Within ωB97M-V//ωB97X-D3(BJ), TiH3I + H2 → TiH4 + HI (gas-phase protonolysis) (remark: this method missed its lab check on transition metals' reaction enthalpies) is found to have a ΔHr(T = 298 K) of 175.0 kJ/mol, a reaction free energy ΔG at 100 °C and 1 bar of 172.2 kJ/mol, a reaction free energy ΔG at 200 °C and 1 bar of 171.8 kJ/mol, a reaction free energy ΔG at 300 °C and 1 bar of 171.6 kJ/mol and a reaction free energy ΔG at 400 °C and 1 bar of 171.4 kJ/mol.
Within r²SCAN, cubic SrTiO3 (Pm-3m) with Ge on 6.25% of the Ti sites (1.0×10²¹ cm⁻³) (periodic array of neutral dopants, at the undoped r2SCAN lattice, no spin-orbit coupling) (remark: not checked against measurements) is found to have a CB group velocity divided by that of the pristine host, corrected for supercell folding and taken at the level one electron per impurity atom would reach of 0.97, a spectral weight of the unfolded conduction band at the hypothetical EF for n = N_dopant of 76 %, a projection of the conduction band onto Ge atoms at the Fermi energy for one electron per dopant atom of 0.1 % and a pre-doping CB weight on the replaced atom at EF for 1 e⁻ per dopant of 6.1 %.
Within PBEsol, rutile TiO2 with 1 Be for Ti and 2 Sb for Ti in 16 formula units (lowest arrangement found, stress-free, space group P1, the ideal rutile cell's axes a ≤ b) (remark: not checked against measurements; the rutile cell is partly reconstructed; the rutile cell can't hold a distortion that may lower it; undoped rutile TiO2 comes out much too soft; includes local shifts around the defects) is found to have a mean polar displacement Δ_Ti along a of 0.026 Å, a mean polar off-centring of titanium along the b axis of 0.020 Å and an avg. Ti polar shift ∥ c of 0.016 Å.
Within LAK on r²SCAN geometries, 1.4×10²¹ cm⁻³ Si-doped GaAlAs2 (P-4m2 host, Al-site dopant fraction 12.5%) (ordered alloy, periodic array of neutral dopants, at the undoped r2SCAN lattice, no spin-orbit coupling) (remark: the same calculation in HSE06 missed its lab check) is found to have an optical band gap widening of the undoped host with the same number of electrons in the rigid-band model of 0.372 eV, a rigid-band conductivity effective mass of the pure host at the same free-electron density of 0.386 m₀ and a ħω_p (unscreened, undoped host in the RBA, equal electron density) of 2.21 eV.
A complex of In on a lattice site and Au on a lattice site in Si (charge +1, spin 1/2, about Cs symmetry, nucleus: Si with 4 Si at 2.35 to 2.36 Å, 3.76 Å from the atom with the most spin) was studied in PBEsol on HSE06 geometries (remark: the isotropic part lacks core polarization), where its isotropic part of the ²⁹Si hyperfine tensor equals -8.40 MHz and its axial component b of the ²⁹Si hyperfine tensor (A∥ = a + 2b) equals -2.75 MHz.
one Ne atom on free-standing monolayer 1H-WS2 with a vacancy of one W and three of its S neighbours (cut from the upper face) was studied in HSE06-D3(BJ) on r²SCAN+rVV10 geometries (remark: r2SCAN+rVV10 missed its lab check on the few such cases measured; the defect has reconstructed, with an atom moved to another site; partly strain, at r2SCAN+rVV10's lattice constant), where its ΔE (free gas → permeation TS) equals 2.74 eV and its energy barrier for transmission through the membrane from the physisorbed state on the upper side equals 2.80 eV.
interstitial hydrogen near the HfO2/Si(001) heterointerface (0.8 Å into the amorphous HfO2 from interface 2, the lower (001) face of Si against HfO2, bonded to 1 O at charge +1, bonded to 2 Hf at charge -1) was studied in HSE06 (remark: one site in one model; its depth differs with its charge), where its M_tot (spin) for charge state -1 equals 0.00 μ_B, its shortest interatomic distance from the H atom to a bonded neighbour, Hf, charge state -1 equals 1.924 Å and its IAO charge of the H atom, charge state -1 equals -0.24 e.
cleavage of SiHCl3* into SiHCl2* and Cl* on CsCl-structured RuSi(110) with Ru/Si termination and 14.4 preadsorbed Si per nm² (0.97 nm² cell) was studied in optB88-vdW//rev-vdW-DF2 (remark: the same calculation in rev-vdW-DF2 missed its lab check on clean surfaces' barriers; the surface itself rearranges; it binds differently on the clean surface; the clean surface's value is doubtful), where its ΔETS relative to the clean surface (gas-phase reference for both) equals -0.03 eV.
the reaction RhCl(PF3)2* → RhCl(PF3)* + PF3* on Rh(111) precovered with 23.5 B per nm² (1.57 nm² cell) was studied in rev-vdW-DF2 (remark: this method missed its lab check on clean surfaces' barriers; the layer has a lower arrangement that the search missed; the barrier may be far too high, as the path may not begin at the reactant's lowest pose; the surface itself rearranges; the search may have missed a lower arrangement of the layer; the clean surface's value is doubtful), where its ΔETS relative to the clean surface (gas-phase reference for both) equals 0.10 eV.
the reaction SiH4* → SiH3* + H* on Si-terminated tetragonal MoSi2(112) precovered with 16.9 F per nm² (1.24 nm² cell) was studied in harmonic transition-state theory on optB88-vdW//rev-vdW-DF2 (remark: the same calculation in rev-vdW-DF2 missed its lab check on clean surfaces' barriers; the layer has a lower arrangement that the search missed; the surface itself rearranges; the layer rearranges into a higher form than its reference, and a lower one may exist; may include a further rebuilding of the surface), where its log10 of the reactive sticking probability at 300 °C, assuming no blocking by the layer equals -15.4.
Within G0W0@ωB97X-D3(BJ)//ωB97X-D3(BJ), gaseous Sn(CH2SiMe3)Cl3 (name: trichloro(trimethylsilylmethyl)tin) is found to have an ionization energy of occupied level 1, counted from the highest, degenerate levels grouped of 10.7 eV.
Within HISS, a Zn-for-Ga substitution in β-Ga2O3 (space group C2/m) (on the Ga site with 4 O neighbours at a mean 1.84 Å, net spin 1 μB at charge 0 and 0 μB at charge -1, in a metastable form at charge -1) (remark: such values missed their lab check) is found to have a relaxation energy in charge state 0, from the equilibrium geometry of charge state -1 of 1.33 eV, a mean number of phonons emitted (Huang–Rhys factor) on relaxing in charge state 0 from the charge -1 geometry of 36, a ħΩ (charge 0, 0/-1 configuration coordinate) of 32 meV, a relaxation energy in charge state -1, from the equilibrium geometry of charge state 0 of 1.51 eV, a mean number of phonons emitted (Huang–Rhys factor) on relaxing in charge state -1 from the charge 0 geometry of 36 and a ħΩ (charge -1, 0/-1 configuration coordinate) of 37 meV.
Within r²SCAN+rVV10, the reaction Y-O + NH3 → Y-NH2 + H-O of one molecule with one Y-O bond in amorphous Y2Si2O7 (lowest found in a search over such bonds) (remark: this method missed its lab check on reaction energies; a learned potential made the glass; the search is unsure in glasses with a metal; the attacked bond doesn't fully break) is found to have a ΔE_rxn (vs. free molecule + empty glass, negative = favourable) of -0.60 eV.
Within HSE06 on r²SCAN geometries, a Zn atom (bonded to 4 O; to 5 O without the defect; 2.42 Å from the defect) at interstitial H (charge -1; as H on metal; nearest metals Zn at 1.6 Å, Zn at 2.2 Å, Zn at 2.4 Å, Zn at 2.8 Å and Ga at 2.8 Å) in amorphous Ga-Zn-O with Ga:Zn = 1:1 (remark: such values missed their lab check; a learned potential made the glass; usually not the lowest form at this charge; includes a lasting rearrangement of the glass) is found to have a ⁶⁷Zn C_Q of 36.2 MHz.
GaAlAs2 (P-4m2) with Si on 3.12% of the As sites (6.8×10²⁰ cm⁻³) (ordered alloy, periodic array of neutral dopants, at the undoped r2SCAN lattice, no spin-orbit coupling) was studied in HSE06 on r²SCAN geometries (remark: not checked against measurements), where its valence band edge shift due to doping (lowest split component) equals 0.126 eV, its Bloch spectral weight of the lowest level of the split VBM equals 47 %, its shift caused by doping in the second lowest of the levels split from the top of the valence band equals 0.169 eV and its spectral weight in the next-to-lowest level arising from valence band edge splitting equals 47 %.
Within r²SCAN, an O vacancy with added 2 H near the interface of amorphous HfO2 on amorphous SiO2 (1.2 Å into the amorphous HfO2 from interface 1) (remark: one site in one model; the same calculation in HSE06 missed its lab check) is found to have a thermodynamic transition level ε(+2/0) relative to the valence band maximum of amorphous HfO2 of 2.59 eV.